Simulation summary

| Crystal | Symmetry | System | Method | Magnetization M [μB per atom] |
|---|---|---|---|---|
| Fe-Co-Ni compound Fe5Co2Ni5 | #12 | - | HSE06 | 1.86 |
| Ir-Co-Al compound IrCo2Al | - | (110) surface slab, t ≈ 7 Å, outermost Al atoms replaced with Ag | GGA-PBEsol | 0.35 |